We ran PBEsol on ordered TaAs<sub>0.25</sub>P<sub>0.75</sub> [C2] and found that its incompressibility is 213 GPa. When B2 WMo [Pm-3m] is calculated with PBEsol, the incompressibility is 305 GPa.